Crystal & Case & Theory & Remark & Result \\
\hline
5-layer stack of H-MoTe2 in AbA CaC AbA CaC AbA stacking & site letters run upward through the stack, cations lowercase and anions uppercase & rev-vdW-DF2 with spin-orbit coupling & not checked against measurements & V_2 − V_1 (mean electrostatic potential at each layer's atoms, layers numbered from the bottom) 62.2 mV; V_3 − V_2 (mean electrostatic potential at each layer's atoms, layers numbered from the bottom) -51.7 mV; V_4 − V_3 (mean electrostatic potential at each layer's atoms, layers numbered from the bottom) 51.7 mV; V_5 − V_4 (mean electrostatic potential at each layer's atoms, layers numbered from the bottom) -62.2 mV \\
6L MoSe₂ (AbA/BcB/CaC/AbA/BcB/CaC) & site letters run upward through the stack, cations lowercase and anions uppercase & r2SCAN+rVV10 & not checked against measurements & V_2 − V_1 (mean electrostatic potential at each layer's atoms, layers numbered from the bottom) -40.6 mV; number of electrons transferred per unit area from layer 1 to layer 2 above it 1.42 ×10¹² cm⁻²; V_3 − V_2 (mean electrostatic potential at each layer's atoms, layers numbered from the bottom) -49.9 mV; number of electrons transferred per unit area from layer 2 to layer 3 above it 1.53 ×10¹² cm⁻²; V_4 − V_3 (mean electrostatic potential at each layer's atoms, layers numbered from the bottom) -50.4 mV; number of electrons transferred per unit area from layer 3 to layer 4 above it 1.54 ×10¹² cm⁻² \\
3-layer stack of InSe in AbbA CaaC AccA stacking & site letters run upward through the stack, cations lowercase and anions uppercase & DFT (LDA) & not checked against measurements & V_2 − V_1 (mean electrostatic potential at each layer's atoms, layers numbered from the bottom) 31.5 mV; V_3 − V_2 (mean electrostatic potential at each layer's atoms, layers numbered from the bottom) -19.8 mV \\
multilayer MoS₂ (N = 4) in the AbA–CaC–AbA–BaB stacking arrangement & site letters run upward through the stack, cations lowercase and anions uppercase & rev-vdW-DF2 & not checked against measurements & V_2 − V_1 (mean electrostatic potential at each layer's atoms, layers numbered from the bottom) 70.1 mV; V_3 − V_2 (mean electrostatic potential at each layer's atoms, layers numbered from the bottom) -62.0 mV; V_4 − V_3 (mean electrostatic potential at each layer's atoms, layers numbered from the bottom) -10.3 mV \\
5-layer stack of BN in Ab Ca Ab Ba Ac stacking & site letters run upward through the stack, cations lowercase and anions uppercase & rev-vdW-DF2 & not checked against measurements & V_2 − V_1 (mean electrostatic potential at each layer's atoms, layers numbered from the bottom) -103.1 mV; V_3 − V_2 (mean electrostatic potential at each layer's atoms, layers numbered from the bottom) 136.0 mV; V_4 − V_3 (mean electrostatic potential at each layer's atoms, layers numbered from the bottom) 5.2 mV; V_5 − V_4 (mean electrostatic potential at each layer's atoms, layers numbered from the bottom) 105.1 mV \\
a 3-layer stack of WSe2 in AbA BcB AbA stacking & sites lettered from the bottom, anions in capitals & rev-vdW-DF2 with spin-orbit coupling & not checked against measurements & V_2 − V_1 (mean electrostatic potential at each layer's atoms, layers numbered from the bottom) -40.3 mV; V_3 − V_2 (mean electrostatic potential at each layer's atoms, layers numbered from the bottom) 40.3 mV \\
3-layer stack of α-In2Se3 (fourfold side down) in AbBcA CbBaC AbBcA stacking & site letters run upward through the stack, cations lowercase and anions uppercase & rev-vdW-DF2 & not checked against measurements; rough, as the gap is nearly or fully closed & V_2 − V_1 (mean electrostatic potential at each layer's atoms, layers numbered from the bottom) -650.2 mV; V_3 − V_2 (mean electrostatic potential at each layer's atoms, layers numbered from the bottom) -607.7 mV \\
AbA CaC AbA BcB stacking configuration of 4-layer WS₂ & site letters run upward through the stack, cations lowercase and anions uppercase & rev-vdW-DF2 & not checked against measurements & V_2 − V_1 (mean electrostatic potential at each layer's atoms, layers numbered from the bottom) 68.4 mV; V_3 − V_2 (mean electrostatic potential at each layer's atoms, layers numbered from the bottom) -60.8 mV; V_4 − V_3 (mean electrostatic potential at each layer's atoms, layers numbered from the bottom) -68.8 mV \\
AbbA-BccB-CaaC-stacked 3-layer GaSe & site letters run upward through the stack, cations lowercase and anions uppercase & HSE06 on r2SCAN+rVV10 geometries & not checked against measurements & V_2 − V_1 (mean electrostatic potential at each layer's atoms, layers numbered from the bottom) -7.8 mV; V_3 − V_2 (mean electrostatic potential at each layer's atoms, layers numbered from the bottom) -23.1 mV \\
3-layer stack of MoSi2N4 in AbBcBbA BcCaCcB CaAbAaC stacking & site letters run upward through the stack, cations lowercase and anions uppercase & rev-vdW-DF2 & not checked against measurements & V_2 − V_1 (mean electrostatic potential at each layer's atoms, layers numbered from the bottom) 136.8 mV; V_3 − V_2 (mean electrostatic potential at each layer's atoms, layers numbered from the bottom) 131.7 mV \\
AbbA-BccB-CaaC-stacked 3-layer GaS & site letters run upward through the stack, cations lowercase and anions uppercase & rev-vdW-DF2 with spin-orbit coupling & not checked against measurements & V_2 − V_1 (mean electrostatic potential at each layer's atoms, layers numbered from the bottom) -9.6 mV; V_3 − V_2 (mean electrostatic potential at each layer's atoms, layers numbered from the bottom) -22.9 mV \\
stack of α-In2Se3-type In2S3 (fourfold side up), α-In2Se3-type In2S3 (fourfold side down) and α-In2Se3-type In2S3 (fourfold side down) (bottom to top) in AcBbA BaAcB AbBcA stacking & site letters run upward through the stack, cations lowercase and anions uppercase & HSE06 on r2SCAN+rVV10 geometries & not checked against measurements; rough, as the gap is nearly or fully closed & V_2 − V_1 (mean electrostatic potential at each layer's atoms, layers numbered from the bottom) -7.7 mV; V_3 − V_2 (mean electrostatic potential at each layer's atoms, layers numbered from the bottom) -1732.3 mV \\